Simulation summary

HSE06 gives a Mo interstitial defect in alpha-Al2O3 [R-3c, No. 167] (spin-polarized, total moment 3 μB at charge state +3 and 2 μB at charge state +2) (remark: the same atoms are lower as another defect; such values missed their lab check) a PL band width W(0 K) for electron capture by the +3 state of 0.75 eV and a PL band width W(0 K) for hole capture by the +2 state of 0.73 eV. HSE06 gives Sc on Hf's site next to interstitial Cu in monoclinic HfO2 [P21/c] (net spin 1 μB at charge +1 and 0 μB at charge 0) (remark: the host also self-traps holes; such values missed their lab check) a PL band width W(0 K) for hole capture by the 0 state of 0.49 eV.